{"compound": "ScCuB4", "space_group": "Pbam, orthorhombic", "method": "r²SCAN", "absorption cross section per particle volume (C_abs/V) for a small sphere immersed in water, 400 to 700 nm [μm²/μm³]": 16, "absorption cross section per particle volume (C_abs/V) for a small sphere immersed in water, 700 to 1350 nm [μm²/μm³]": 8.1}
{"compound": "RhPtZn4Si2", "space_group": "P-6m2, hexagonal", "method": "r²SCAN", "absorption cross section per particle volume (C_abs/V) for a small sphere immersed in water, 400 to 700 nm [μm²/μm³]": 11, "absorption cross section per particle volume (C_abs/V) for a small sphere immersed in water, 700 to 1350 nm [μm²/μm³]": 6.2}
{"compound": "Sr2Ca3Mg", "space_group": "Cmmm, orthorhombic", "method": "r²SCAN", "absorption cross section per particle volume (C_abs/V) for a small sphere immersed in water, 400 to 700 nm [μm²/μm³]": 71, "absorption cross section per particle volume (C_abs/V) for a small sphere immersed in water, 700 to 1350 nm [μm²/μm³]": 6.1}
{"compound": "Ba2InGa7", "space_group": "P-4m2, tetragonal", "method": "r²SCAN", "absorption cross section per particle volume (C_abs/V) for a small sphere immersed in water, 400 to 700 nm [μm²/μm³]": 11, "absorption cross section per particle volume (C_abs/V) for a small sphere immersed in water, 700 to 1350 nm [μm²/μm³]": 4.7}
{"compound": "Sc4MgHf", "space_group": "P4/mmm, tetragonal", "method": "r²SCAN", "absorption cross section per particle volume (C_abs/V) for a small sphere immersed in water, 400 to 700 nm [μm²/μm³]": 23, "absorption cross section per particle volume (C_abs/V) for a small sphere immersed in water, 700 to 1350 nm [μm²/μm³]": 6.3}
{"compound": "Ca2CuZn3Ga4", "space_group": "P-4m2, tetragonal", "method": "r²SCAN", "absorption cross section per particle volume (C_abs/V) for a small sphere immersed in water, 400 to 700 nm [μm²/μm³]": 19, "absorption cross section per particle volume (C_abs/V) for a small sphere immersed in water, 700 to 1350 nm [μm²/μm³]": 5.0}
{"compound": "PdSe2", "space_group": "R-3m", "method": "r²SCAN+rVV10", "absorption cross section per particle volume (C_abs/V) for a small sphere immersed in water, 400 to 700 nm [μm²/μm³]": 14, "absorption cross section per particle volume (C_abs/V) for a small sphere immersed in water, 700 to 1350 nm [μm²/μm³]": 3.8}
{"compound": "La2Ir5Cu5", "space_group": "Pmmm, orthorhombic", "method": "r²SCAN", "absorption cross section per particle volume (C_abs/V) for a small sphere immersed in water, 400 to 700 nm [μm²/μm³]": 15, "absorption cross section per particle volume (C_abs/V) for a small sphere immersed in water, 700 to 1350 nm [μm²/μm³]": 3.7}